First-principles data

intermediate in the aqueous oxidation of the Si-C bond of SiF3-CH2SiH3 (a cluster model of SiC or SiCO) by peracetic acid, 3 further explicit waters, etchant at 1 mol/L, multistep oxidation; at this point: adduct by B3LYP-D4/C-PCM → interatomic distance r(Si-C) for the bond to the departing group 1.892 Å
transition state of the gas-phase reaction Hf(MeCp)2(CH3)2 + cyclo[NHSiH2NHSiH2] → Hf(NHSiH2NHSiH2CH3)(MeCp)2(CH3), singlet path; second reactant: a molecular model of a silazane ring of two Si; surface modeled: silicon nitride by ωB97X-D3(BJ) → r_Si–C (forming bond) 2.38 Å, MBO(Si···C) for the bond being formed 0.41
second transition state in the aqueous cleavage of the Si-C bond of Si(OH)3-CH2F (a cluster model of a low-k film, as made or after a plasma) by acid hydrolysis with H3O⁺, 3 further explicit waters, etchant at 1 mol/L, associative path; at this point: Si-C breaks and 2 H transfers by B3LYP-D4/C-PCM → interatomic distance r(Si-C) for the bond to the departing group 2.217 Å, imaginary frequency magnitude 1258 cm-1
transition state of the gas-phase protolysis Si(CH3)3(N(CH3)2) + HBr → SiBr(CH3)2(N(CH3)2) + CH4, on the singlet potential energy surface by ωB97X-D3(BJ) → length of the breaking Si–C bond 2.15 Å, Mayer bond order of the breaking Si–C bond 0.60, length of the breaking H–Br bond 1.92 Å, Mayer bond order of the breaking H–Br bond 0.41, r_Si–Br (forming bond) 3.23 Å, MBO(Si···Br) for the bond being formed 0.15
first transition state in the aqueous cleavage of the Si-C bond of Si(OH)F2-CH3 (a cluster model of a low-k organosilicate) by two HF, 3 further explicit waters, etchant at 1 mol/L, its parts already together, associative path; at this point: 2 Si-F bonds form and 3 H transfers by B3LYP-D4/C-PCM (remark: a structure keeps a stray imaginary mode) → interatomic distance r(Si-C) for the bond to the departing group 1.884 Å, imaginary frequency magnitude 202 cm-1
the intermediate in the aqueous cleavage of the Si-C bond of Si(OH)3-CH3 (a cluster model of a low-k organosilicate) by HF, 2 further explicit waters, etchant at 1 mol/L, associative path; at this point: adduct by B3LYP-D4/C-PCM → interatomic distance r(Si-C) for the bond to the departing group 1.874 Å, length of the new Si-F bond 1.779 Å, angle between the newly bound group and the leaving group at the reaction center 91 deg